DFT results

Crystal & Functional & Remark & Result \\
\hline
isolated Mg atom adsorbed at the B-type ledge of Ru(0001) (triangular microfacet geometry) & transition-state theory on PBEsol & the same calculation in r2SCAN+rVV10 missed its lab check on barriers; only a scale, as the barrier is under 3 kT & terrace hopping rate per path at 25 °C 1.5e+11 s⁻¹; terrace hopping rate per path at 100 °C 2.6e+11 s⁻¹; terrace hopping rate per path at 250 °C 4.9e+11 s⁻¹; terrace hopping rate per path at 400 °C 6.9e+11 s⁻¹ \\
a single Ru adatom at a B step (with a triangular microfacet) of Au(111) & transition-state theory on PBEsol with r²SCAN+rVV10's prefactor & the same calculation in r2SCAN+rVV10 missed its lab check on barriers; the adatom is metastable, as it's lower once it enters or rearranges the surface; only a scale, as the barrier is under 3 kT & terrace hopping rate per path at 250 °C 1.8e+11 s⁻¹; terrace hopping rate per path at 400 °C 3.1e+11 s⁻¹ \\
single Mn adatom at an A step (with a square microfacet) of Ir(111) & transition-state theory on r²SCAN+rVV10 & this method missed its lab check on barriers & terrace hopping rate per path at 25 °C 3.2e+09 s⁻¹; terrace hopping rate per path at 100 °C 1.2e+10 s⁻¹; terrace hopping rate per path at 250 °C 5.6e+10 s⁻¹ \\
stepped Rh(100) surface with a single Nb adatom at a close-packed step & transition-state theory on PBEsol & the same calculation in r2SCAN+rVV10 missed its lab check on barriers & terrace hopping rate per path at 25 °C 1.3e-07 s⁻¹; terrace hopping rate per path at 100 °C 0.00099 s⁻¹; terrace hopping rate per path at 250 °C 26 s⁻¹; terrace hopping rate per path at 400 °C 7100 s⁻¹ \\
stepped V(110) surface with a single Au adatom at a close-packed step & transition-state theory on RPBE with PBEsol's prefactor & the same calculation in r2SCAN+rVV10 missed its lab check on barriers; the program warned about an electronic state & terrace hopping rate per path at 25 °C 2.2e+07 s⁻¹; terrace hopping rate per path at 100 °C 1.9e+08 s⁻¹; terrace hopping rate per path at 250 °C 2.3e+09 s⁻¹; terrace hopping rate per path at 400 °C 8.9e+09 s⁻¹ \\
single Ir adatom at an A step (with a square microfacet) of Ag(111) & transition-state theory on r²SCAN+rVV10 & this method missed its lab check on barriers; the adatom is metastable, as it's lower once it enters or rearranges the surface & terrace hopping rate per path at 25 °C 4.3e+10 s⁻¹ \\